Compound, Symmetry, Method, Volume per atom [Å^3/atom]
ordered Ba₀.₂₅Sr₀.₇₅Sn₀.₂₅Ge₀.₇₅, Pmm2, DFT (PBEsol), 30.5